Crystal, Symmetry, System, Theory, Remark, Result
wurtzite beryllium telluride, P6₃mc, under biaxial strain of -1.5% in the (0001) plane, PET-MAD-S 1.6 (machine-learned potential), -, "energy relative to the unstrained cell 4.406 meV/atom; mean in-plane stress, positive in tension -2.132 GPa"
A15 vanadium-gallium, -, [001]–[110] shear strain: +1.8%, SevenNet-0 (machine-learned potential), -, energy relative to the unstrained cell 0.647 meV/atom; shear stress 0.838 GPa
δ-TaNi₃, -, "uniaxial ε_[001] = -3.6%, ε⊥ = 0", PET-OMat-S (machine-learned potential), -, "energy relative to the unstrained cell 18.82 meV/atom; uniaxial stress, positive in tension -14.29 GPa"
zinc metaphosphate, C2/c, [001]–[010] shear strain: +2.25%, SevenNet-0+D3(BJ) (machine-learned potential), -, energy relative to the unstrained cell 0.855 meV/atom; shear stress 1.054 GPa
Bi₃SbTe₆, R3m, "ε_biax = -3% in the (0001) plane, all other strains zero", GFN1-xTB (tight binding), -, "energy relative to the unstrained cell 17.53 meV/atom; mean in-plane stress, positive in tension -3.305 GPa"
RhNiCu, I4mm, +2% biaxial strain in the (001) plane, PET-OMat-S (machine-learned potential), -, "energy relative to the unstrained cell 4.667 meV/atom; mean in-plane stress, positive in tension 2.727 GPa"
Sc4InN5, C2/m, +0.8% biaxial strain in the (001) plane, PBE, -, "energy relative to the unstrained cell 1.697 meV/atom; mean in-plane stress, positive in tension 3.024 GPa"
Ge₃Si₃N₈, R3, under biaxial strain of +2.4% in the (101̄0) plane, MACE-MPA-0 (machine-learned potential), -, "energy relative to the unstrained cell 15.73 meV/atom; mean in-plane stress, positive in tension 9.476 GPa"
Ti₁₂In₂TlSn, P6̄m2, uniaxial [0001] strain of +1.5%, PBE, doubtful: it includes the strain energy of another functional's geometry, energy relative to the unstrained cell -1.983 meV/atom
Y₂TaNbO₈, C2, uniaxial [010] strain of -3%, r2SCAN, -, "energy relative to the unstrained cell 7.579 meV/atom; uniaxial stress, positive in tension -6.545 GPa"
La2Co3, Cmce, +1% uniaxial strain along [100], MACE-MPA-0 (machine-learned potential), -, "energy relative to the unstrained cell 0.207 meV/atom; uniaxial stress, positive in tension 0.335 GPa"
zinc-blende AlP, F-43m, "+3.6% uniaxial strain along [110], other dimensions held", PET-OMat-S+D3(BJ) (machine-learned potential), -, "energy relative to the unstrained cell 12.41 meV/atom; uniaxial stress, positive in tension 5.346 GPa"